DFT results

Within HSE06@PBE, B4P3N in No. 186 is found to have a theoretical energy gap of 1.54 eV.

Within GW (G0W0 from PBEsol), TiGe2O6 in No. 5 is found to have a theoretical energy gap of 6.34 eV.

A (11-20) slab of LiCsS in No. 194 (6.4 Å slab) was studied in HSE06@PBE, where its theoretical energy gap equals 2.76 eV.

A (100) slab of Ge2Si3 in No. 12 (d_slab = 9.8 Å, hydrogen termination) was studied in PBE0@PBE, where its theoretical energy gap equals 2.25 eV.